Simulation summary

vdW-DF gives bcc Sb (at 2 GPa) a mean density of states in a window of roughly ±0.2 eV centred on EF of 0.678 states/eV per atom and a mean Fermi speed of 13.21 10⁵ m/s.
r²SCAN gives orthorhombic Ag₄Au₃ in Immm a heat of formation of -0.07 eV per atom.
r²SCAN predicts that cubic NiLuLiGe in F4̄3m (on the lattice of LiLuNiSi) has a net magnetization of 0.00 μ_B/atom.
HSE12s gives triclinic C₃H₃N₇S₃ in P1̄ (remark: doubtful) a hole conductivity effective mass (directional harmonic mean) of 6.978 m_e.
rev-vdW-DF2 predicts that rhombohedral GaAlIn₂Se₆ in R3m has an effective mass of electrons of 0.10 m_e.
HSE06 predicts that tetragonal Ni₃P₂ in P4̄m2 has a cell volume per atom of 11.9 Å³ per atom.
PBEsol predicts that orthorhombic Co₆TiTa in Pmm2 has a cell volume per atom of 11.5 Å³ per atom.
r²SCAN gives Fe4Pd3Ni in I4/mmm (+1.6% biaxial strain in the (001) plane) a net magnetization of 1.75 μ_B/atom.
SG4 gives rhombohedral TaTi₃C₂N₂ in R3̄m (remark: doubtful: it includes the strain energy of another functional's geometry) a heat of formation of -1.35 eV per atom.
rev-vdW-DF2 gives PtSeS in P2/m (P2/m order with 58% unlike pairs) (remark: doubtful: the gap is so narrow that the bands may be crossed or inverted) a calculated minimum vertical band gap of 0.561 eV.
PBEsol predicts that monoclinic AgRhP₂O₈ in C2/m (+2% biaxial strain in the (001) plane) has a net magnetization of 0.01 μ_B/atom.
MACE-MPA-0 (machine-learned potential) gives orthorhombic Ga₂In₃As₃Sb₂ in Imm2 a lowest zone-center optical phonon frequency (negative if imaginary) of 37.03 cm⁻¹.